DFT results

When Rb3Bi2PaO9 (space group P-3m1) is calculated with DFT-HSE06, the calculated minimum direct energy gap is 0.98 eV, the calculated band gap with SOC is 0.74 eV and the calculated min. direct gap (incl. SOC) is 0.74 eV.

We ran r2SCAN+U on orthorhombic CaCuPtO₄ (space group Imma) and found that its V/N is 12.7 Å^3/atom.

When tetragonal NbMnAu₂ (space group P4/mmm) is calculated with DFT-r2SCAN, the absorption cross section per particle volume (C_abs/V) for a small sphere immersed in water, 400 to 700 nm is 18 μm²/μm³ and the absorption cross section per particle volume (C_abs/V) for a small sphere immersed in water, 700 to 1350 nm is 3.9 μm²/μm³.

When monoclinic Mg₆ZnGa₂ (space group C2/m) is calculated with DFT-r2SCAN, the ε1 at 633 nm is -33 and the optical dielectric constant (imaginary part, 633 nm) is 21.

When monoclinic C₁₃H₉N₅O₅Zn (space group C2/c) is calculated with r2SCAN+rVV10, the EFG Vzz (Zn) is 9.12 ×10²¹ V/m², the asymmetry parameter η of the Zn EFG tensor is 0.86, the absolute value of the nuclear quadrupole coupling constant of zinc is 26.9 MHz and the maximum zinc nuclear quadrupole resonance (NQR) frequency is 7.28 MHz.

When La2IrPd (space group Amm2) is calculated with DFT-r2SCAN, the plasma energy is 4.42 eV, the Fermi velocity vF (rms) is 5.87 ×10⁵ m/s, the ρ·λ is 15.2 ×10⁻¹⁶ Ω m², the plasma frequency along the direction where it is lowest is 3.97 eV, the ωp,max is 4.67 eV and the best-axis ρλ is 13.6 ×10⁻¹⁶ Ω m².

We ran DFT-r2SCAN on rhombohedral Li₄SnSb₂ (space group R-3m) and found that its mean net atomic charge of Li from Bader analysis is 0.87 e, its mean net atomic charge of Sn from Bader analysis is -0.01 e and its mean net atomic charge of Sb from Bader analysis is -1.74 e.

When monoclinic GaSbS₃ (space group P2₁/c) is calculated with r2SCAN+rVV10, the electron effective mass along b is 0.71 m_0, the me* (⊥ bc) is 0.85 m_0 and the me*[001] is 2.0 m_0.

When monoclinic Sc₆GaAs₂Se₃ (space group C2/m) is calculated with DFT-r2SCAN, the heat of formation is -1.58 eV atom⁻¹.

When orthorhombic Sr₃Mg₄Ga₄ (space group Immm) is calculated with DFT-r2SCAN, the N(EF) is 0.61 per eV per atom.

We ran DFT-r2SCAN on HfCuAl (space group Imma) and found that its EFG Vzz (Hf) is -1.92 ×10²¹ V/m², its asymmetry parameter η of the Hf EFG tensor is 0.35, its absolute value of the nuclear quadrupole coupling constant of hafnium is 157 MHz, its maximum hafnium nuclear quadrupole resonance (NQR) frequency is 33.1 MHz, its EFG Vzz (Cu) is 2.53 ×10²¹ V/m² and its asymmetry parameter η of the Cu EFG tensor is 0.83.

When hexagonal Hf₃Zr₂Ge₃ (space group P6₃/mcm) is calculated with DFT-r2SCAN, the imaginary dielectric function ε2 (interband only) at 0.5 eV is 44, the imaginary dielectric function ε2 (interband only) at 0.75 eV is 34, the imaginary dielectric function ε2 (interband only) at 1 eV is 25, the imaginary dielectric function ε2 (interband only) at 1.25 eV is 20, the imaginary dielectric function ε2 (interband only) at 1.5 eV is 20 and the imaginary dielectric function ε2 (interband only) at 2 eV is 24.

We ran DFT-r2SCAN on ScSbO4 (space group P21/c) and found that its electronic band gap at the r2SCAN level without SOC is 3.00 eV.

We ran DFT-HSE06 on triclinic Tl₃Fe₂Br₈ (space group P1) and found that its size of the largest magnetic moment inside any iron atomic sphere is 3.91 Bohr magnetons and its size of the largest magnetic moment inside any bromine atomic sphere is 0.14 Bohr magnetons.

When tetragonal Ca₂AgAu₄Al₃ (space group P-4m2) is calculated with DFT-r2SCAN, the hyperbolic spectral bandwidth Δ(ħω) is 0.00 eV and the average interband ε₂ between 800 and 2500 nm is 40.

When rhombohedral Cs₂HgTcCl₆ (space group R-3m) is calculated with r2SCAN+rVV10, the shortest Tc–Cl distance is 2.37 angstrom, the shortest Hg–Cl distance is 3.39 angstrom and the shortest Cs–Cl distance is 3.56 angstrom.